CuBaAs (#187) was studied in r²SCAN and r²SCAN+rVV10, where its highest polar longitudinal frequency equals 203 cm-1.
MoZnN2 (#186) was studied in r2SCAN (remark: without LO-TO splitting), where its highest zone-center phonon equals 870 cm⁻¹.
Ta2Mg3O8 (#15) (at T = 300 K) was studied in r2SCAN, where its lattice thermal conductivity (a) equals 6.0 W/(m K), its lattice thermal conductivity (b) equals 5.0 W/(m K) and its lattice thermal conductivity (c) equals 5.1 W/(m K).
PtSeS (#12) (at T = 600 K) was studied in r²SCAN+rVV10, where its median free path (heat carriers) equals 95 nm, its median speed (heat carriers) equals 2.6 km/s and its median lifetime (heat carriers) equals 28 ps.
Within r2SCAN, Be2SrN2 (#140) is found to have an isochoric specific heat at 298 K of 0.580 J/(g K).
Within r2SCAN, GaBe2CuSe4 (#121) is found to have a strongest infrared line of 431 cm-1, a strongest infrared line's intensity of 1619 km/mol, a total infrared intensity of 2761 km/mol and a highest polar longitudinal frequency of 537 cm-1.
Within r²SCAN + spin-orbit coupling, Ag2TeSe (#8) (remark: The undoped crystal's own electrons and holes change the coefficient by 10 μV/K or more up to 10²¹ per cm³ at 300 K, up to 10²¹ at 600 K and up to 10²¹ at 900 K, and the second set's often at heavier doping and lower temperature too. Those values, of which some even have their sign reversed, hang on the overlap, and on giving electrons and holes the same relaxation time. r2SCAN can close a real gap. HSE06 gives these bands no gap) is found to have a undoped Seebeck coefficient (best conducting, 300 K) of -26 μV/K, a undoped Seebeck coefficient (best conducting, 600 K) of -51 μV/K, a undoped Seebeck coefficient (best conducting, 900 K) of -72 μV/K, a undoped Seebeck coefficient (second, 300 K) of 12 μV/K, a undoped Seebeck coefficient (second, 600 K) of 24 μV/K and a undoped Seebeck coefficient (second, 900 K) of 37 μV/K.
SnPtTe (#198) was studied in r2SCAN, where its largest shear thickness coupling k2 equals 0.0 %, its largest clamped film e31f equals 0.11 C/m² and its largest harvesting figure equals 0.04 GPa.
Within r²SCAN+rVV10, Sr2TeI2 (#164) (remark: without LO-TO splitting) is found to have a highest zone-center phonon of 154 cm⁻¹.
Within HSE06 + spin-orbit coupling, free holes in As2Se3 (#166) is found to have a Seebeck coefficient at 600 K (doping 1e+18 per cm³) of 650 μV/K, a Seebeck coefficient at 600 K (doping 1e+19 per cm³) of 456 μV/K, a Seebeck coefficient at 600 K (doping 1e+20 per cm³) of 263 μV/K and a Seebeck coefficient at 600 K (doping 1e+21 per cm³) of 98 μV/K.
Fe3O10P2 (#14) was studied in r²SCAN+U, where its rms displacement at 298 K (Fe, a) equals 0.071 Å, its rms displacement at 298 K (Fe, b) equals 0.071 Å, its rms displacement at 298 K (Fe, c) equals 0.074 Å, its rms displacement at 298 K (P, a) equals 0.069 Å, its rms displacement at 298 K (P, b) equals 0.065 Å and its rms displacement at 298 K (P, c) equals 0.072 Å.
Within r2SCAN, Pt3Ta (#59) is found to have a root mean square Fermi speed of 0.42 ×10⁶ m/s, a coupling weighted logarithmic mean phonon energy of 13 meV, a coupling weighted root mean square phonon energy of 14 meV, a lambda times mean square phonon energy of 88 meV², a phonon energy below which half of lambda lies of 13 meV and a highest phonon energy of 23 meV.
SnAuAgBaSe4 (#5) was studied in r²SCAN+rVV10, where its formation energy equals -0.83 eV per atom.
Within HSE06 + spin-orbit coupling, free holes in ZnSbF7 (#74) is found to have a Seebeck coefficient at 300 K (doping 1e+18 per cm³) of 597 μV/K, a Seebeck coefficient at 300 K (doping 1e+19 per cm³) of 399 μV/K, a Seebeck coefficient at 300 K (doping 1e+20 per cm³) of 212 μV/K and a Seebeck coefficient at 300 K (doping 1e+21 per cm³) of 73 μV/K.
Within HSE06 + spin-orbit coupling, holes in BaSrAuSb (F-43m) is found to have a Seebeck coefficient at 600 K (doping 1e+18 per cm³) of 618 μV/K, a Seebeck coefficient at 600 K (doping 1e+19 per cm³) of 422 μV/K, a Seebeck coefficient at 600 K (doping 1e+20 per cm³) of 234 μV/K and a Seebeck coefficient at 600 K (doping 1e+21 per cm³) of 94 μV/K.
Electrons as charge carriers in AlCu4 (#198) was studied in r²SCAN + spin-orbit coupling (remark: The undoped crystal's own electrons and holes change the coefficient by 10 μV/K or more up to 10²¹ per cm³ at 300 K, up to 10²¹ at 600 K and up to 10²¹ at 900 K, and the second set's often at heavier doping and lower temperature too. Those values, of which some even have their sign reversed, hang on the overlap, and on giving electrons and holes the same relaxation time. r2SCAN can close a real gap. HSE06 gives these bands no gap), where its Seebeck coefficient at 300 K (doping 1e+18 per cm³) equals 4 μV/K, its Seebeck coefficient at 300 K (doping 1e+19 per cm³) equals 4 μV/K, its Seebeck coefficient at 300 K (doping 1e+20 per cm³) equals 4 μV/K and its Seebeck coefficient at 300 K (doping 1e+21 per cm³) equals 1 μV/K.